wurtzite GaN in P63mc, B on Ga's site next to Fe on Ga's site, charge +1, spin 3, about C1 symmetry, nucleus: Ga with 4 N at 1.93 to 1.95 Å, 3.16 Å from the atom with the most spin
functional: PBEsol on HSE06 geometries
remark: a state with opposed spins is lower; not HSE06's ground state
⁶⁹Ga nuclear quadrupole coupling eQV_zz/h: 9.39 MHz
atomic spin population (Voronoi partitioning): 0.013 electrons

beta-Ga2O3 in C2/m, Ca on Ga's site next to Zn on Ga's site, charge -1, spin 1/2, on the Ga site with 4 O at a mean 1.84 Å and the Ga site with 6 O at a mean 2.00 Å, about C1 symmetry, nucleus: Ga with 4 O at 1.81 to 1.86 Å, 1.86 Å from the atom with the most spin
functional: HSE06
⁶⁹Ga nuclear quadrupole coupling eQV_zz/h: 29.1 MHz
quadrupolar asymmetry parameter η_Q: 0.87
atomic spin population (Voronoi partitioning): -0.005 electrons
l = 0 projected spin population in the atom's PAW sphere: -0.005 electrons
PAW-sphere p spin population of the atom: -0.010 electrons
d-orbital spin population in the atom's PAW sphere: 0.005 electrons